r2SCAN ΔSCF on r2SCAN+rVV10 geometries gives a surface Hf atom (bonded to 4 O and 2 F, and to S of the adsorbate; 1.0 Å below the adsorbate-free surface's top heavy atom) beside intact adsorbed EtSH on fluorinated monoclinic HfO2(001), with 7.6 bridging F per nm² (coverage 0.95 per nm²) (remark: its lab check passed, but had no case like this; one of several forms of this termination; the surface is metastable, as it has a lower form; less sure for a transition metal in a compound) an EB(Hf 4f7/2) − EB(substrate Hf 4f7/2) of -0.03 eV, a Hf 4f7/2 initial-state shift vs. the substrate line of -0.20 eV and a core-hole screening contribution to the Hf 4f7/2 BE shift relative to the substrate signal of 0.17 eV.